{"compound": "Gd₃GaO₆", "space_group": "Cmc2₁, No. 36", "system": "(110) surface plane, sites: 1", "method": "the study of adsorption in the RPA (on RPBE's orbitals and r²SCAN+U's structures)", "CO adsorption energy E_ads calculated within the random-phase approximation (RPA) [eV]": -0.32}
{"compound": "Ag2NiF4", "space_group": "P21/c", "system": "(100) surface, sites: 2", "method": "the study of adsorption in the RPA (on RPBE's orbitals and r²SCAN's structures)", "CO adsorption energy E_ads calculated within the random-phase approximation (RPA) [eV]": -0.43, "RPA energy of atop CO relative to its most stable non-atop site [eV]": -0.25}
{"compound": "Zr₄CuAl", "space_group": "I422, No. 97", "system": "(211) surface plane", "method": "RPA, on RPBE's structures", "CO adsorption energy E_ads calculated within the random-phase approximation (RPA) [eV]": -3.19}
{"compound": "Hf₂AlC MAX phase", "space_group": "P6₃/mmc, No. 194", "system": "(0001) surface plane, sites: 2", "method": "RPA, on RPBE's structures", "CO adsorption energy E_ads calculated within the random-phase approximation (RPA) [eV]": -2.45}
{"compound": "MnP-type NiSi", "space_group": "Pnma, No. 62", "system": "(010) surface plane, sites: 1", "method": "RPA, on RPBE's structures", "CO adsorption energy E_ads calculated within the random-phase approximation (RPA) [eV]": -0.78}
{"compound": "TiTc₂", "space_group": "I4/mmm, No. 139", "system": "(110) surface plane, sites: 2", "method": "RPA, on RPBE's structures", "CO adsorption energy E_ads calculated within the random-phase approximation (RPA) [eV]": -1.93}